DFT (r2SCAN) predicts that Sc3Hf2Zr in P21/m has a R(450 nm) of 57 %, a R(550 nm) of 55 %, a R(633 nm) of 51 % and a R(650 nm) of 51 %.
DFT (r2SCAN) gives KGe3SbO9 in P-6c2 a K 3p PDOS per atom integrated over occupied states of 6.0, a mean energy of the filled potassium 3p states measured from the valence band edge of -10.60 eV, a Ge 4s PDOS per atom integrated over occupied states of 0.5, a mean energy of the filled germanium 4s states measured from the valence band edge of -7.29 eV, a Ge 4p PDOS per atom integrated over occupied states of 1.0 and a mean energy of the filled germanium 4p states measured from the valence band edge of -3.96 eV.
r²SCAN+rVV10 predicts that AgCuSe in Cm has an Ag 4d PDOS per atom integrated over occupied states of 9.8, a mean energy of the filled silver 4d states measured from the valence band edge of -4.61 eV, a Cu 3d PDOS per atom integrated over occupied states of 9.7, a mean energy of the filled copper 3d states measured from the valence band edge of -2.58 eV, a Se 4p PDOS per atom integrated over occupied states of 4.8 and a mean energy of the filled selenium 4p states measured from the valence band edge of -3.40 eV.
DFT (r2SCAN) gives Sr₃Cu₂ in R3̄ a Cu 3d PDOS per atom integrated over occupied states of 9.9 and a normalized first moment of the occupied Cu 3d projected density of states about EF of -2.88 eV.
hybrid DFT (HSE06) gives RbU₂Se₅ in Immm a theoretical band gap Eg of 0.0 eV.
DFT (r2SCAN) gives LaNiPt3B in P6/mmm a formation enthalpy of -0.8 eV/atom.
DFT (r2SCAN) gives La₂AgGa₂ in C2/m an imaginary dielectric function ε2 (interband only) at 0.5 eV of 55, an imaginary dielectric function ε2 (interband only) at 0.75 eV of 43, an imaginary dielectric function ε2 (interband only) at 1 eV of 34, an imaginary dielectric function ε2 (interband only) at 1.25 eV of 27, an imaginary dielectric function ε2 (interband only) at 1.5 eV of 23 and an imaginary dielectric function ε2 (interband only) at 2 eV of 19.
r²SCAN shifted to the HSE06 gap gives Nb2FePtSn2 in I-42d a theoretical offset of the absorption onset above the band gap of 0.71 eV, a direct absorption edge (α = 10 μm⁻¹) of 1.89 eV, a linear absorption coefficient (direct transitions, 589 nm) of 52 per μm and a photovoltaic efficiency limit of a 0.5 μm film from direct optical transitions of 15.7 %.
r²SCAN+rVV10 predicts that C₁₇H₁₇ClN₂O₂ in Pc has a hole effective mass mh* at 2° from [001] of 17 mₑ.
DFT (r2SCAN) gives ZrInAl₂ in P4/mmm a mean atomic volume of 19 Å³/atom.
r²SCAN+U+rVV10 predicts that IrVI₆ in P3̄1m has an in-plane (ab) electron effective mass of 11 mₑ and an electron mass parallel to the c-axis of 1.0 mₑ.
r²SCAN+rVV10 predicts that AlH₂P₃O₁₀·2H₂O in P2/c has an electron band mass of 0.52 mₑ.
r²SCAN+U gives CoSn(PO₄)₂ in P2₁/m a Pugh's ratio B/G of 1.13, a longitudinal speed of sound of 5.07 km/s, a sound velocity vT (shear mode) of 3.23 km/s, a mean sound speed of 3.55 km/s, a θ_Debye of 463 K and a minimal lattice thermal conductivity (k_min) of 1.2 W/m-K.
DFT (r2SCAN) gives Sc₅Ge₃S in P6₃/mcm a theoretical band gap Eg of 0.0 eV.
r²SCAN+rVV10 predicts that C₉H₅CrFO₃ in P2₁/c has an O 2p PDOS per atom integrated over occupied states of 4.5, a mean energy of the filled oxygen 2p states measured from the valence band edge of -5.97 eV, a F 2p PDOS per atom integrated over occupied states of 5.3 and a mean energy of the filled fluorine 2p states measured from the valence band edge of -6.75 eV.
DFT (r2SCAN) predicts that Sc2Co3Zn in P63/mmc has a Fermi-level density of states of 0.55 per eV per atom.
DFT (r2SCAN) gives CaZrFe₄Si₄ in P4/mmm an imaginary dielectric function ε2 (interband only) at 0.5 eV of 54, an imaginary dielectric function ε2 (interband only) at 0.75 eV of 42, an imaginary dielectric function ε2 (interband only) at 1 eV of 33, an imaginary dielectric function ε2 (interband only) at 1.25 eV of 28, an imaginary dielectric function ε2 (interband only) at 1.5 eV of 24 and an imaginary dielectric function ε2 (interband only) at 2 eV of 16.
DFT (r2SCAN) predicts that La2Rh4Ge3Bi in P-4m2 has a formation enthalpy of -0.8 eV/atom.
r²SCAN+rVV10 predicts that AgBiPtTe₃ in Pnma has a dNN(Pt–Te) of 2.64 Å, a dNN(Ag–Te) of 2.84 Å and a dNN(Bi–Pt) of 2.99 Å.
DFT (r2SCAN) gives Fe₅Rh₆Ge in P2/m a net spin moment of 1.8 μB/atom.
r²SCAN+rVV10 gives Ba₂NiPd in R3m a modulus of the palladium nuclear quadrupole coupling e²Qq/h of 101 MHz and a highest pure quadrupole resonance frequency of palladium of 30.3 MHz.
DFT (r2SCAN) predicts that Ru₂VIn in P4/mmm has an In 5p PDOS per atom integrated over occupied states of 2.2 and a normalized first moment of the occupied In 5p projected density of states about EF of -4.25 eV.
DFT (r2SCAN) predicts that Sc3Ru2Ge3 in Cmcm has a 400–700 nm absorption cross section per volume of a sphere in water in the small-particle limit of 12 μm²/μm³ and a 700–1350 nm absorption cross section per volume of a sphere in water in the small-particle limit of 5.4 μm²/μm³.
DFT (r2SCAN) predicts that RbTl4Np3O12 in Im-3m has a dNN(Np–O) of 1.83 Å, a dNN(Rb–O) of 2.58 Å and a dNN(Tl–O) of 3.12 Å.
r²SCAN+rVV10 gives PtAt₂Br₂ in Cmmm a theoretical minimum direct band gap of 0.24 eV and a theoretical electronic band gap Eg with SOC included of 0.00 eV.
DFT (r2SCAN) gives Er2Te4O11 in C2/c a formation enthalpy of -2.0 eV/atom.
r²SCAN+rVV10 predicts that CoVTe₄ in P2/m has a formation enthalpy of -0.3 eV/atom.
DFT (r2SCAN) predicts that α-LuAlB₄ has a Lu 5d PDOS per atom integrated over occupied states of 2.2, a normalized first moment of the occupied Lu 5d projected density of states about EF of -4.74 eV, a Lu 4f PDOS per atom integrated over occupied states of 14, a normalized first moment of the occupied Lu 4f projected density of states about EF of -4.97 eV, an Al 3p PDOS per atom integrated over occupied states of 1.5 and a normalized first moment of the occupied Al 3p projected density of states about EF of -7.22 eV.
DFT (r2SCAN) gives La₂Pt₂Zn in P4/mbm an unscreened Drude ħω_p of 3.94 eV, a smallest principal value of unscreened ħω_p of 3.87 eV, a lowest plasmon energy of 11.66 eV, a LSPR quality factor −ε′/ε″ (λ = 633 nm) of 0.26, a total solar absorptance of an opaque surface of 43 % and a T_vis of a 10 nm film of 35 %.
r²SCAN+rVV10 predicts that BaGd2S4 in Pnma has a net spin moment of 0.0 μB/atom.
r²SCAN+U gives Ba2V3F12 in P-1 an average QTAIM atomic volume of Ba of 23.7 Å^3, an average QTAIM atomic volume of V of 8.3 Å^3 and an average QTAIM atomic volume of F of 13.5 Å^3.
r²SCAN+rVV10 gives Fr2Pb2S3 in I213 a modulus of the sulfur nuclear quadrupole coupling e²Qq/h of 21.1 MHz and a highest pure quadrupole resonance frequency of sulfur of 10.6 MHz.